| Compound | Space group | Method | Result |
|---|---|---|---|
| Pd$_{4}$CuSb | C2/m | r²SCAN | electrons per atom (filled shells, Pd 4d) 9.4; band centre from the Fermi level (filled shells, Pd 4d) -2.85 eV; electrons per atom (filled shells, Cu 3d) 9.8; band centre from the Fermi level (filled shells, Cu 3d) -2.47 eV; electrons per atom (filled shells, Sb 5s) 1.6; band centre from the Fermi level (filled shells, Sb 5s) -10.26 eV |
| Rb$_{3}$K$_{3}$Se$_{4}$S$_{2}$ | P$\bar{6}$2m | r²SCAN+rVV10 | electrons per atom (filled shells, Rb 4p) 6.0; band centre from the valence band top (filled shells, Rb 4p) -10.72 eV; electrons per atom (filled shells, K 3p) 6.0; band centre from the valence band top (filled shells, K 3p) -13.72 eV; electrons per atom (filled shells, Se 4p) 4.8; band centre from the valence band top (filled shells, Se 4p) -1.73 eV |
| AgAsO$_{3}$ | C2/c | r²SCAN | electrons per atom (filled shells, O 2p) 5.0; band centre from the valence band top (filled shells, O 2p) -4.01 eV |
| Cs$_{3}$PaS$_{8}$ | I$\bar{4}$2m | r²SCAN+rVV10 | electrons per atom (filled shells, Cs 5p) 6.0; band centre from the valence band top (filled shells, Cs 5p) -8.00 eV; electrons per atom (filled shells, Pa 6d) 2.8; electrons per atom (filled shells, Pa 5f) 1.7; band centre from the valence band top (filled shells, Pa 5f) -1.51 eV; electrons per atom (filled shells, S 3p) 4.4 |
| Sr4GaSn3 | Pmm2 | r²SCAN | electrons per atom (filled shells, Sn 5p) 3.6; band centre from the Fermi level (filled shells, Sn 5p) -1.94 eV |
| FeCu6Zn12 | R-3 | r²SCAN | electrons per atom (filled shells, Fe 3d) 6.9; band centre from the Fermi level (filled shells, Fe 3d) -2.86 eV; electrons per atom (filled shells, Cu 3d) 9.8; band centre from the Fermi level (filled shells, Cu 3d) -3.49 eV; electrons per atom (filled shells, Zn 3d) 10; band centre from the Fermi level (filled shells, Zn 3d) -7.75 eV |
| Sr$_{2}$Au$_{3}$In$_{6}$ | P$\bar{6}$2m | r²SCAN | electrons per atom (filled shells, Au 5d) 9.6; band centre from the Fermi level (filled shells, Au 5d) -4.81 eV; electrons per atom (filled shells, In 5s) 1.3; band centre from the Fermi level (filled shells, In 5s) -5.42 eV; electrons per atom (filled shells, In 5p) 2.3; band centre from the Fermi level (filled shells, In 5p) -2.88 eV |
| C$_{14}$H$_{8}$O$_{2}$ | P2$_{1}$/c | r²SCAN+rVV10 | electrons per atom (filled shells, C 2p) 2.5; band centre from the valence band top (filled shells, C 2p) -5.96 eV; electrons per atom (filled shells, H 1s) 0.6; band centre from the valence band top (filled shells, H 1s) -7.18 eV; electrons per atom (filled shells, O 2p) 3.9; band centre from the valence band top (filled shells, O 2p) -6.48 eV |
| AcGeBO$_{5}$ | P3$_{1}$21 | r²SCAN | electrons per atom (filled shells, Ac 6d) 1.0; band centre from the valence band top (filled shells, Ac 6d) -2.67 eV; electrons per atom (filled shells, Ac 5f) 0.4; band centre from the valence band top (filled shells, Ac 5f) -2.19 eV; electrons per atom (filled shells, Ge 4s) 0.5; band centre from the valence band top (filled shells, Ge 4s) -7.11 eV |
| Ca2Ru2GeSi | P4mm | r²SCAN | electrons per atom (filled shells, Ru 4d) 7.7; band centre from the Fermi level (filled shells, Ru 4d) -2.22 eV; electrons per atom (filled shells, Ge 4s) 1.5; band centre from the Fermi level (filled shells, Ge 4s) -8.97 eV; electrons per atom (filled shells, Ge 4p) 3.2; band centre from the Fermi level (filled shells, Ge 4p) -3.00 eV |
| Sc$_{2}$HfCo$_{3}$ | P4/mmm | r²SCAN | electrons per atom (filled shells, Sc 3d) 2.0; band centre from the Fermi level (filled shells, Sc 3d) -1.76 eV; electrons per atom (filled shells, Hf 5d) 3.2; band centre from the Fermi level (filled shells, Hf 5d) -2.49 eV; electrons per atom (filled shells, Co 3d) 7.9; band centre from the Fermi level (filled shells, Co 3d) -1.88 eV |
| KCaBr$_{3}$ | Pnma | r²SCAN+rVV10 | electrons per atom (filled shells, K 3p) 6.0; band centre from the valence band top (filled shells, K 3p) -11.54 eV; electrons per atom (filled shells, Br 4p) 5.8; band centre from the valence band top (filled shells, Br 4p) -0.89 eV |
| alpha-Fe$_{2}$O(PO$_{4}$) | - | r²SCAN+U | electrons per atom (filled shells, Fe 3d) 5.9; band centre from the valence band top (filled shells, Fe 3d) -4.95 eV; electrons per atom (filled shells, P 3p) 1.0; band centre from the valence band top (filled shells, P 3p) -6.92 eV; electrons per atom (filled shells, O 2p) 5.1; band centre from the valence band top (filled shells, O 2p) -4.50 eV |
| In$_{4}$GaBi$_{2}$ | Cmmm | r²SCAN+rVV10 | electrons per atom (filled shells, In 5s) 1.3; band centre from the Fermi level (filled shells, In 5s) -4.77 eV; electrons per atom (filled shells, In 5p) 1.7; electrons per atom (filled shells, Ga 4s) 1.5; band centre from the Fermi level (filled shells, Ga 4s) -4.78 eV; electrons per atom (filled shells, Ga 4p) 1.6 |
| La6PdAu | I4/mmm | r²SCAN | electrons per atom (filled shells, Au 5d) 9.5; band centre from the Fermi level (filled shells, Au 5d) -4.96 eV |
| CsBC2F8 | P21/m | r²SCAN | electrons per atom (filled shells, F 2p) 5.4; band centre from the valence band top (filled shells, F 2p) -4.28 eV |
| MgMn$_{5}$Br$_{12}$ | C2/m | r²SCAN+U+rVV10 | electrons per atom (filled shells, Mn 3d) 5.2; band centre from the valence band top (filled shells, Mn 3d) -3.30 eV; electrons per atom (filled shells, Br 4p) 5.6; band centre from the valence band top (filled shells, Br 4p) -2.27 eV |
| Sc3AgZn2 | P4/mmm | r²SCAN | electrons per atom (filled shells, Sc 3d) 2.1; band centre from the Fermi level (filled shells, Sc 3d) -1.61 eV; electrons per atom (filled shells, Ag 4d) 9.7; band centre from the Fermi level (filled shells, Ag 4d) -5.37 eV; electrons per atom (filled shells, Zn 3d) 9.9; band centre from the Fermi level (filled shells, Zn 3d) -7.24 eV |
| VSiAs | P4/nmm | r²SCAN | electrons per atom (filled shells, V 3d) 4.1; band centre from the Fermi level (filled shells, V 3d) -2.20 eV; electrons per atom (filled shells, Si 3p) 2.8; band centre from the Fermi level (filled shells, Si 3p) -4.88 eV; electrons per atom (filled shells, As 4s) 1.7; band centre from the Fermi level (filled shells, As 4s) -11.40 eV |
| SrCaLa2Se4 | P2/m | r²SCAN+rVV10 | electrons per atom (filled shells, La 5d) 2.1; electrons per atom (filled shells, La 4f) 0.2; band centre from the Fermi level (filled shells, La 4f) -2.84 eV; electrons per atom (filled shells, Se 4p) 4.9; band centre from the Fermi level (filled shells, Se 4p) -4.26 eV |
| ZnGaF$_{6}$ | R$\bar{3}$ | r²SCAN | electrons per atom (filled shells, F 2p) 5.6; band centre from the valence band top (filled shells, F 2p) -1.87 eV |
| Ti$_{3}$Ru$_{4}$In | R$\bar{3}$m | r²SCAN | electrons per atom (filled shells, Ti 3d) 2.7; band centre from the Fermi level (filled shells, Ti 3d) -2.18 eV; electrons per atom (filled shells, Ru 4d) 7.4; band centre from the Fermi level (filled shells, Ru 4d) -2.26 eV; electrons per atom (filled shells, In 5s) 1.1; band centre from the Fermi level (filled shells, In 5s) -6.47 eV |
| C10H8BCl2N2 | P-1 | r²SCAN+rVV10 | electrons per atom (filled shells, C 2p) 2.5; band centre from the valence band top (filled shells, C 2p) -6.77 eV; electrons per atom (filled shells, H 1s) 0.6; band centre from the valence band top (filled shells, H 1s) -7.74 eV; electrons per atom (filled shells, B 2p) 1.3; band centre from the valence band top (filled shells, B 2p) -7.36 eV |
| Ca$_{3}$Mg$_{2}$In | Cmmm | r²SCAN | electrons per atom (filled shells, In 5s) 1.7; band centre from the Fermi level (filled shells, In 5s) -5.16 eV; electrons per atom (filled shells, In 5p) 3.4; band centre from the Fermi level (filled shells, In 5p) -1.33 eV |
| CuMnInSe$_{3}$ | Cm | r²SCAN+rVV10 | electrons per atom (filled shells, Cu 3d) 9.8; band centre from the valence band top (filled shells, Cu 3d) -1.64 eV; electrons per atom (filled shells, Mn 3d) 5.3; band centre from the valence band top (filled shells, Mn 3d) -3.23 eV; electrons per atom (filled shells, In 5s) 1.0; band centre from the valence band top (filled shells, In 5s) -6.78 eV |
| Na$_{3}$MnSiO$_{4}$(CO$_{3}$) | P2$_{1}$/m | r²SCAN+U | electrons per atom (filled shells, Mn 3d) 4.9; band centre from the valence band top (filled shells, Mn 3d) -3.32 eV; electrons per atom (filled shells, Si 3p) 0.9; band centre from the valence band top (filled shells, Si 3p) -4.30 eV; electrons per atom (filled shells, C 2p) 1.4; band centre from the valence band top (filled shells, C 2p) -6.68 eV |
| C$_{8}$H$_{6}$Cl$_{2}$Cu$_{2}$N$_{4}$ | P2$_{1}$/c | r²SCAN+rVV10 | electrons per atom (filled shells, Cu 3d) 9.6; band centre from the valence band top (filled shells, Cu 3d) -0.98 eV; electrons per atom (filled shells, C 2p) 2.4; band centre from the valence band top (filled shells, C 2p) -6.25 eV; electrons per atom (filled shells, N 2p) 3.0; band centre from the valence band top (filled shells, N 2p) -5.84 eV |
| HfRh$_{4}$Zn$_{2}$Ga | P4/mmm | r²SCAN | electrons per atom (filled shells, Hf 5d) 2.9; band centre from the Fermi level (filled shells, Hf 5d) -3.26 eV; electrons per atom (filled shells, Rh 4d) 8.5; band centre from the Fermi level (filled shells, Rh 4d) -2.62 eV; electrons per atom (filled shells, Zn 3d) 10; band centre from the Fermi level (filled shells, Zn 3d) -7.16 eV |
| CaIn$_{2}$F$_{8}$ | C2/m | r²SCAN | electrons per atom (filled shells, In 5s) 0.4; band centre from the valence band top (filled shells, In 5s) -4.34 eV; electrons per atom (filled shells, In 5p) 0.5; band centre from the valence band top (filled shells, In 5p) -2.71 eV; electrons per atom (filled shells, F 2p) 5.7; band centre from the valence band top (filled shells, F 2p) -1.55 eV |
| Ni$_{14}$PdCu | Amm2 | r²SCAN | electrons per atom (filled shells, Ni 3d) 8.8; band centre from the Fermi level (filled shells, Ni 3d) -2.27 eV; electrons per atom (filled shells, Pd 4d) 9.3; band centre from the Fermi level (filled shells, Pd 4d) -3.88 eV; electrons per atom (filled shells, Cu 3d) 9.7; band centre from the Fermi level (filled shells, Cu 3d) -2.96 eV |
| Mg$_{2}$TcN$_{3}$ | P$\bar{1}$ | r²SCAN | electrons per atom (filled shells, Tc 4d) 5.0; band centre from the valence band top (filled shells, Tc 4d) -4.47 eV; electrons per atom (filled shells, N 2p) 4.5; band centre from the valence band top (filled shells, N 2p) -3.91 eV |
| C$_{14}$H$_{26}$N$_{4}$O$_{10}$ | P$\bar{1}$ | r²SCAN+rVV10 | electrons per atom (filled shells, N 2p) 4.0; band centre from the valence band top (filled shells, N 2p) -7.09 eV |